Simulation summary

Crystal & Symmetry & Case & Functional & Remark & Result \\
\hline
α-cristobalite SiO2(101) with 4.9 single silanols per nm² & - & loss peak (mostly the O-H stretch of OH bonded to Si) in the infrared difference spectrum (after less before, reacting groups only, field normal to the surface, 20 cm-1 line width) of the step O-SiMe3* + ZrCl4 → O-ZrCl3* + SiMe3Cl (earlier: SiMe3(NMe2) binds at O-H and loses NMe2 as HNMe2), 1.6 nm² cell & r2SCAN+rVV10 & such values missed their lab check in r2SCAN+rVV10; the product may have lower forms & harmonic vibrational frequency 3798 cm-1 \\
monoclinic HfO2 & No. 14 & Se_{O}, threefold O site, neutral, Se relaxed off-site & HSE06 & - & shortest Se–O distance among the neighbors of Se and of its initial site 2.65 Å; longitudinal spring constant between selenium and its nearest oxygen atom among the neighbors of its relaxed and initial positions 4.5 eV/Å²; Se–O distance for the 2nd nearest O atom among the neighbors of Se and of its initial site 2.74 Å; longitudinal force constant between Se and the 2nd nearest of the O atoms neighboring it or its starting site 4.1 eV/Å²; Se–O distance for the 3rd nearest O atom among the neighbors of Se and of its initial site 2.88 Å; radial force constant for the 3rd shortest Se–O contact (counting O atoms neighbouring Se or its unrelaxed site) 2.9 eV/Å² \\